Simulation summary

When the band of the bend of OH bonded to Si (the 3rd highest in wavenumber of 3 such; 3 modes per cell) at the reacting site after the step O-H* + Si(nPr)(OMe)3 → O-Si(nPr)(OMe)2* + MeOH on hydroxylated (101) face of α-cristobalite SiO₂ with 4.9 OH nm⁻² present as single silanols (1.6 nm² cell) is calculated with r²SCAN+rVV10 (remark: such values missed their lab check in r2SCAN+rVV10; the product may have lower forms), the harmonic wavenumber (intensity-weighted mean) is 922 cm-1 and the harmonic wavenumber with D in place of H is 674 cm-1.
When a complex of antisite Si on the C sublattice and a H interstitial in 4H-silicon carbide (4H polytype, charge -1, Cs symmetry, local vibrational mode: the 3rd highest of 3) is calculated with RPBE at r²SCAN's lattice, the harmonic wavenumber is 1300 cm-1.
We ran rev-vdW-DF2 on the band of the Si-Si stretch of SiH3 bonded to Si (mixed with the motion of the slab's own bonds; one mode per cell) at the reacting site after the step SiH4(g) → SiH3* + H* (at two bonded surface atoms (bare Si and bare Si)) on Si(110) covered with hydrogen except at the reacting site (1.3 nm² cell) (remark: the product may have lower forms; less sure, as it couples to atoms that were held) and found that its harmonic wavenumber is 438 cm-1.
When a complex of a H interstitial and a H interstitial in corundum (aluminum oxide) (charge +2, C1 symmetry, local vibrational mode: the 6th highest of 6, shared by the defect's H and H) is calculated with r2SCAN, the harmonic wavenumber is 984 cm-1.
We ran RPBE at r²SCAN's lattice on a complex of Hf-site Y and a H interstitial in monoclinic hafnia [P2₁/c, No. 14] (charge 0, C1 symmetry, local vibrational mode: the 2nd highest of 2, a bend or wag of H across its bond to O) and found that its harmonic wavenumber is 866 cm-1.
We ran HSE06 at r²SCAN's lattice on a complex of Si-site P and Si-site Ti in beta-silicon nitride (charge 0, C1 symmetry, local vibrational mode: the only one, mainly a stretch of N-P) (remark: may lie within the host's longitudinal optical band) and found that its harmonic wavenumber is 1171 cm-1.
When the band of the up-and-down vibration of H bonded to three Ru (2 modes per cell) at the reacting site after the step H2 → H* + H* (H2 dissociates at a bond to H) on Ru(0001) (clean) (1.0 nm² cell) is calculated with PBEsol (remark: such values missed their lab check in r2SCAN+rVV10; the product may have lower forms), the harmonic wavenumber (intensity-weighted mean) is 1127 cm-1.
When Al on Hf's site next to interstitial H in HfZrO4 [Pc] (polar orthorhombic phase, Hf and Zr in alternate (001) planes, charge 0, C1 symmetry, local vibrational mode: the 2nd highest of 2, a bend or wag of H across its bond to O) is calculated with r2SCAN, the harmonic wavenumber is 1094 cm-1, the harmonic wavenumber (D in place of the defect's H) is 804 cm-1 and the harmonic wavenumber (¹⁸O in place of ¹⁶O at an O 0.98 Å from the defect's H) is 1092 cm-1.